DFT results

Calculations on Li3Fe3PdO8 (R-3m) (+1.6% biaxial strain in the (0001) plane) with r2SCAN meta-GGA yield a volume per atom of 10.0 Å³/atom.
Calculations on cubic NiSiV (F4̄3m) (+1.5% biaxial strain in the (111) plane) with DFT (PBEsol) yield a magnetic moment of 0.30 μ_B/atom.
Calculations on orthorhombic GeSi₃ (Pmn2₁) (-1.5% biaxial strain in the (001) plane) with DFT (PBEsol) yield a calculated lowest direct band-gap energy E_dir of 0.548 eV.
With CHGNet 0.3.0 (machine-learned potential), we obtain for trigonal CdMgS₄Zn₂ (P3m1) (-1.5% biaxial strain in the (0001) plane) a volume per atom of 22.1 Å³/atom.